First-principles data

Ba3MgZn2Cu6 (space group C2/m, No. 12) was studied in DFT-HSE06 (remark: doubtful: it includes the strain energy of another functional's geometry), where its energy of mixing from BaMgCu2 and BaZnCu2 in the R-3m structure equals 4.554 meV/atom.